Computed values

## amorphous indium gallium zinc oxide with an atomic ratio of In:Ga:Zn = 3:1:2, O atom (bonded to 2 In and 1 Ga; 2.35 Å from the defect) at interstitial H (charge -1; as a hydroxyl; nearest metals In at 2.6 Å, In at 2.6 Å, Ga at 2.7 Å, Zn at 2.8 Å and In at 3.1 Å)
DFT-r2SCAN results
remark: such values missed their lab check; a learned potential made the glass; it may ionize in a larger cell; metals trap two of the electrons, and in HSE06 such forms are almost never as stable as charge +1
¹⁷O quadrupole coupling constant (C_Q): 4.82 MHz
quadrupolar asymmetry parameter ηQ: 0.72

## gaseous WBr2, name: tungsten dibromide
ωB97M-V without VV10//ωB97X-D3(BJ) results
remark: not checked against measurements
mean electronic polarisability at zero frequency: 13.3 Å³

## freestanding (112)-oriented tetragonal HfO₂ (P42/nmc) thin film with a thickness of 8 cation layers, indexing cell: 3.6 × 3.6 × 5.2 Å, adsorbate: O (as peroxide), coverage per face: 1 O per 36 Å² cell
r²SCAN+rVV10 results
remark: not checked against measurements
ECoN in cation layer 1 (numbered from the side with the higher vacuum level): 5.8
ECoN in cation layer 2 (numbered from the side with the higher vacuum level): 6.1
ECoN in cation layer 3 (numbered from the side with the higher vacuum level): 7.1
ECoN in cation layer 4 (numbered from the side with the higher vacuum level): 6.4
ECoN in cation layer 5 (numbered from the side with the higher vacuum level): 6.0
ECoN in cation layer 6 (numbered from the side with the higher vacuum level): 7.4

## wurtzite AlN [P63mc], Y on Al's site next to a vacancy of Al, net spin 3 μB at charge 0 and 2 μB at charge -1
HISS + one-dimensional multiphonon theory with HSE06 coupling results
remark: the spin is unsure; from an extrapolated curve; other routes probably dominate; depends on where the coupling is taken; such values missed their lab check badly, and real capture can be far faster
direct nonradiative multiphonon hole capture cross section at room temperature, initial charge state -1: 6.4e-20 cm²

## Ni_5 cluster on hydroxylated α-Al₂O₃(0001) with 15.3 bridging OH groups per nm², minimum-energy configuration found, non-reacted with the surface
DFT-PBEsol results
remark: the same calculation in r2SCAN+rVV10 missed its lab check; may include a change of the surface itself; a much lower form may have been missed; a cluster changed between flat and heaped in this method; the flat form isn't level
energy released per atom when isolated adatoms aggregate into the cluster (positive if exothermic): 1.66 eV
reaction energy for cluster(N) → cluster(N−1) + isolated adatom, all adsorbed: 2.15 eV
per-atom energy with the bulk metal as zero: 2.30 eV
Eb = (E_slab + n E_atom − E_cluster/slab)/n: 3.16 eV
reaction energy for dissociation into adsorbed fragments of 3 and 2 atoms: 2.75 eV

## InGaZnO4 [P2/m], N on O's site, Ga and Zn ordered in rows, charge +1, spin 1, on the O site with 2 Ga and 2 Zn at a mean 1.99 Å, about Cs symmetry, nucleus: O with 1 Zn at 1.97 Å and 3 In at 2.17 to 2.18 Å, 2.84 Å from the atom with the most spin, mean of 2 alike
PBEsol on HSE06 geometries results
remark: this charge is never the stable one
isotropic ¹⁷O HFCC: -7.51 MHz
electron–nuclear dipolar coupling constant T for ¹⁷O (A∥ = A_iso + 2T): -7.65 MHz
e²qQ/h for ¹⁷O: -1.43 MHz
∫(ρ↑ − ρ↓) dV over the atom's Voronoi cell: 0.097 electrons

## CH₃CHCH* dissociation to CH₂CHCH* + H* over the hexagonal MoSi₂(101̄1) surface with Si termination
r²SCAN+rVV10//rev-vdW-DF2 results
remark: the same calculation in rev-vdW-DF2 missed its lab check
transition-state energy relative to the adsorbed reactant: 1.32 eV

## W(110) (clean surface), tetrakis(dimethylamido)hafnium adsorbed on a full inhibitor layer of benzotriazole (bound by benzotriazole → C6H5N3*; 2.0 per nm²), 1.48 nm² of surface per supercell
optB88-vdW//r²SCAN+rVV10 results
remark: not checked against measurements
non-dissociative adsorption energy (negative if bound): -1.25 eV

## beta-Si₃N₄ [P6₃/m, No. 176], point defect Zn(Si), charge -1, spin 1/2, about Cs symmetry, nucleus: Zn with 4 N at 1.91 to 1.99 Å, part of the defect, 1.99 Å from the atom with the most spin
r²SCAN on HSE06 geometries results
remark: the isotropic part lacks core polarization
⁶⁷Zn isotropic hyperfine interaction A_iso: -13.4 MHz
⁶⁷Zn anisotropic hyperfine constant b (A∥ = a + 2b): -2.62 MHz

## F on O's site in a stack of monoclinic HfO₂(001) between Ti₃AlC(001) electrodes, distance to the outermost electrode plane 8.6 Å, interface 1, in HfO₂ (monoclinic), coordination 3 Hf, sheet density 7.5×10¹³ cm⁻²
DFT-HSE06 results
remark: one site in one model; run without spin
charge state adopted at the electrode's Fermi energy: 1 e
number of electrons transferred from the defect to the electrode (Bader): 0.14
F–Hf bond length, the shortest bond of the F atom: 2.18 angstrom
charge state of the F atom by Bader charge partitioning: -0.82 e

## the aqueous equilibrium [Zn(H2O)6]²⁺ + H2PO4⁻ ⇌ [Zn(H2PO4)(H2O)5]⁺ + H2O, ligand, in any protonation state: phosphate
ωB97M-V/SMD//B3LYP-D4 with 12 explicit outer waters results
remark: this method missed its lab check; the method's mean absolute error on like measurements is 1.8 log units
log10 of the complex formation constant at 25 °C: 0.8
standard reaction Gibbs energy at 25 °C: -4.4 kJ/mol

## isolated neutral P–Te atom pair, zero of energy at infinitely separated atoms, lowest electronic state obtained
scalar-relativistic MP2 results
remark: not checked against measurements
interatomic potential at 1.6 Å: 9.055 eV
interatomic potential at 1.8 Å: 1.033 eV
interatomic potential at 2 Å: -1.986 eV
interatomic potential at 2.2 Å: -2.964 eV